[r2SCAN+rVV10] TiSi2O6 with an amorphous structure, one triplet O2 molecule, at one cell's bottleneck, in a ring of 2 Ti, 4 Si and 6 O atoms, centred 1.97 Å from the nearest atom of the undisturbed glass, closest contact O to O 2.52 Å, at the transition state (remark: a learned potential made the glass; the search can miss sites where the gas takes an electron or reacts): net Bader charge on the molecule = -0.06 e, fraction of the free-molecule spin retained on the molecule = 0.98, intramolecular bond length = 1.227 Å, maximum atomic displacement of the glass = 0.69 Å, deformation energy of the glass = 0.35 eV
[r2SCAN+rVV10] amorphous SiOₓ with x = 1.75 (modelled as Si40O70), one N2 molecule, at one cell's bottleneck, in a ring of 7 Si and 6 O atoms, centred 2.38 Å from the nearest atom of the undisturbed glass, closest contact N to O 2.63 Å, at the transition state (remark: the glass is a bond-switching model): net Bader charge on the molecule = -0.03 e, intramolecular bond length = 1.112 Å, maximum atomic displacement of the glass = 0.25 Å, deformation energy of the glass = 0.15 eV
[r2SCAN+rVV10] As2Se3 with an amorphous structure, one CH4 molecule, at one cell's bottleneck, centred 2.2 Å from the nearest atom of the undisturbed glass, closest contact H to As 2.57 Å, at the transition state (remark: a learned potential made the glass; one of the path's saddles is unconfirmed, so the barrier may be too low; a lower path may be missing): net Bader charge on the molecule = -0.04 e, maximum intramolecular bond distance = 1.094 Å, maximum atomic displacement of the glass = 1.67 Å, deformation energy of the glass = 1.03 eV
[r2SCAN+rVV10] ZrSiO4 with an amorphous structure, one H2 molecule, at one cell's bottleneck, in a ring of 5 Zr, 2 Si and 7 O atoms, centred 1.37 Å from the nearest atom of the undisturbed glass, closest contact H to O 1.92 Å, at the transition state (remark: a learned potential made the glass; bonds of the glass change): net Bader charge on the molecule = 0.00 e, intramolecular bond length = 0.755 Å, maximum atomic displacement of the glass = 0.92 Å, deformation energy of the glass = 0.55 eV
[r2SCAN+rVV10] GeS2 with an amorphous structure, one Cl2 molecule, at one cell's bottleneck, in a ring of 9 Ge and 9 S atoms, centred 2.16 Å from the nearest atom of the undisturbed glass, closest contact Cl to S 3.08 Å, at the transition state (remark: a learned potential made the glass; for the intact gas, which may also react with the glass; one of the path's saddles is unconfirmed, so the barrier may be too low): net Bader charge on the molecule = -0.05 e, intramolecular bond length = 1.988 Å, maximum atomic displacement of the glass = 0.91 Å, deformation energy of the glass = 0.44 eV
[r2SCAN+rVV10] amorphous MgSiO3, one N2 molecule, at one cell's bottleneck, in a ring of 3 Mg, 3 Si and 6 O atoms, centred 1.86 Å from the nearest atom of the undisturbed glass, closest contact N to O 2.41 Å, at the transition state (remark: a learned potential made the glass; bonds of the glass change; one of the path's saddles is unconfirmed, so the barrier may be too low; a lower path may be missing): net Bader charge on the molecule = -0.14 e, intramolecular bond length = 1.117 Å, maximum atomic displacement of the glass = 1.57 Å, deformation energy of the glass = 2.58 eV
[r2SCAN+rVV10] TiO2 with an amorphous structure, one H2O molecule, at one cell's bottleneck, in a ring of 7 Ti and 7 O atoms, centred 1.6 Å from the nearest atom of the undisturbed glass, closest contact H to O 1.48 Å, at the transition state (remark: a learned potential made the glass; bonds of the glass change; for the intact gas, which may also react with the glass; a lower path may be missing): net Bader charge on the molecule = 0.01 e, maximum intramolecular bond distance = 1.000 Å, maximum atomic displacement of the glass = 1.13 Å, deformation energy of the glass = 2.28 eV
[r2SCAN+rVV10] Nb2O5 with an amorphous structure, one N2 molecule, at one cell's lowest site, centred 2.77 Å from the nearest atom of the undisturbed glass, closest contact N to O 2.78 Å, at rest (remark: a learned potential made the glass): net Bader charge on the molecule = -0.02 e, intramolecular bond length = 1.113 Å, maximum atomic displacement of the glass = 0.06 Å, deformation energy of the glass = 0.02 eV
[r2SCAN+rVV10] porous methylated silica glass (SiCOH) containing two CH3 groups per three Si (modeled by Si27C18O45H54), one NO molecule, at one cell's lowest site, centred 2.78 Å from the nearest atom of the undisturbed glass, closest contact O to H 2.70 Å, at rest (remark: the glass is a bond-switching model; the search can miss sites where the gas takes an electron or reacts): net Bader charge on the molecule = -0.02 e, fraction of the free-molecule spin retained on the molecule = 0.99, intramolecular bond length = 1.166 Å, maximum atomic displacement of the glass = 0.08 Å, deformation energy of the glass = 0.01 eV
[r2SCAN+rVV10] SiBCN (amorphous, 8 at% H, model formula Si28B24N54C8H10), one NO molecule, at one cell's lowest site, centred 2.88 Å from the nearest atom of the undisturbed glass, closest contact N to N 2.73 Å, at rest (remark: the glass is a bond-switching model; bonds of the glass change; the search can miss sites where the gas takes an electron or reacts; for the intact gas, which may also react with the glass; counted from a lower form of the glass): net Bader charge on the molecule = -0.07 e, fraction of the free-molecule spin retained on the molecule = 0.96, intramolecular bond length = 1.166 Å, maximum atomic displacement of the glass = 0.75 Å, deformation energy of the glass = 0.02 eV
[r2SCAN+rVV10] compacted amorphous SiO2, one HF molecule, at one cell's bottleneck, in a ring of 9 Si and 9 O atoms, centred 1.9 Å from the nearest atom of the undisturbed glass, closest contact H to O 1.55 Å, at the transition state (remark: the glass is a bond-switching model; a lower path may be missing): net Bader charge on the molecule = -0.05 e, intramolecular bond length = 0.963 Å, maximum atomic displacement of the glass = 0.52 Å, deformation energy of the glass = 0.56 eV
[r2SCAN+rVV10] GeO2 with an amorphous structure, one HF molecule, at one cell's lowest site, centred 2.63 Å from the nearest atom of the undisturbed glass, closest contact H to O 1.72 Å, at rest (remark: a learned potential made the glass): net Bader charge on the molecule = -0.02 e, intramolecular bond length = 0.967 Å, maximum atomic displacement of the glass = 0.28 Å, deformation energy of the glass = 0.26 eV
[r2SCAN+rVV10] ZnSnO3 with an amorphous structure, one H2O molecule, at one cell's lowest site, centred 1.18 Å from the nearest atom of the undisturbed glass, closest contact H to O 1.39 Å, at rest (remark: a learned potential made the glass; bonds of the glass change; for the intact gas, which may also react with the glass; the energy may include a settling of the glass): net Bader charge on the molecule = 0.01 e, maximum intramolecular bond distance = 1.055 Å, maximum atomic displacement of the glass = 1.50 Å, deformation energy of the glass = 1.34 eV
[r2SCAN+rVV10] Si30B8O72 model of borosilicate glass with four B for every 15 Si, one NH3 molecule, at one cell's lowest site, centred 2.13 Å from the nearest atom of the undisturbed glass, closest contact N to B 1.66 Å, at rest (remark: the glass is a bond-switching model): net Bader charge on the molecule = 0.09 e, maximum intramolecular bond distance = 1.025 Å, maximum atomic displacement of the glass = 0.41 Å, deformation energy of the glass = 1.30 eV